Formula  Case  Method  Remark  Result
clean (100) surface of silicon with p(2×2) ordering of buckled dimers  surface Si atom (bonded to 2 Si, and to P of the adsorbate; 0.4 Å below the adsorbate-free surface's top heavy atom) beside reacted PCl3 (split into P (on Si) and 3 × Cl (on Si)), adsorbed at an areal density of 0.85/nm²  r²SCAN ΔSCF on r²SCAN+rVV10 geometries  its lab check passed, but had no case like this; other products may be lower  core-level Si 2p3/2 binding energy (from the vacuum level of the adsorbate-free surface, calibrated to one measured line) 104.45 eV; core-level Si 2p3/2 binding-energy shift (relative to the substrate's own line) 0.21 eV; initial-state part of the Si 2p3/2 shift (relative to the substrate's own line) 0.43 eV; final-state (screening) part of the Si 2p3/2 shift (relative to the substrate's own line) -0.22 eV
chlorine-terminated (101) surface of α-cristobalite SiO$_{2}$ with 4.9 Cl atoms/nm²  -  HSE06 ΔSCF on r²SCAN+rVV10 geometries  its lab check passed, but had no case like this  core-level Si 2p3/2 binding energy (interior line, about 5 Å deep, from the vacuum level, calibrated to one measured line) 109.07 eV; core-level O 1s binding energy (interior line, about 5 Å deep, from the vacuum level, calibrated to one measured line) 538.41 eV
pristine CoSi$_{2}$(111) terminated by a complete Si–Co–Si triple layer  surface Si atom (bonded to 3 Co and 2 Si, and to B of the adsorbate; level with the adsorbate-free surface's top heavy atom) beside reacted B2H6 (split into B2H5 (on Co and Si) and H (on Co)), adsorbed at an areal density of 0.91/nm²  RPBE ΔSCF on r²SCAN+rVV10 geometries  its lab check passed, but had no case like this; other products may be lower  core-level Si 2p3/2 binding energy (from the Fermi level, calibrated to one measured line) 98.97 eV; core-level Si 2p3/2 binding-energy shift (relative to the substrate's own line) -0.53 eV
bare NiSi(010), in the setting Pnma, whose b is the shortest axis  surface Si atom (bonded to H, 4 Ni and Si; 0.1 Å above the adsorbate-free surface's top heavy atom) beside reacted HBr (split into Br (on Si) and H (on Si)), coverage 0.89 per nm²  PBEsol ΔSCF on r²SCAN+rVV10 geometries  its lab check passed, but had no case like this; the thin slab distorts; the surface is metastable, as it has a lower form; other products may be lower  core-level Si 2p3/2 binding energy (from the Fermi level, calibrated to one measured line) 99.33 eV; core-level Si 2p3/2 binding-energy shift (relative to the substrate's own line) -0.44 eV